Computed values

monoclinic In₃SbS₆(100) slab [P2₁/m], outermost layer 2 S, subsurface In, from the bulk band edges by HSE06 → electron affinity χ 3.6 eV
orthorhombic BaPr₂NiO₅(100) slab [Immm], outermost layer BaPr₂NiO₅, subsurface BaPr₂NiO₅, from the bulk band edges by r2SCAN+U (remark: 4f levels left out) → electron affinity χ 1.4 eV